## subsurface interstitial F under the Si-terminated C49-TiSi2(021) surface, axes a < c < b, the most weakly bound atom of an adsorbed layer of 9.8 F atoms/nm² (8 per cell), with the others left on the surface, most stable site up to 2.37 Å deep
rev-vdW-DF2 results
remark: the real surface would probably be partly covered by its own adatoms; a host atom moved far off its site; metastable, as a structure with a displaced host atom lies lower
vibrational frequency of F in the fixed host (lowest of three modes): 221 cm⁻¹
vibrational frequency of F in the fixed host (middle of three modes): 280 cm⁻¹
vibrational frequency of F in the fixed host (highest of three modes): 357 cm⁻¹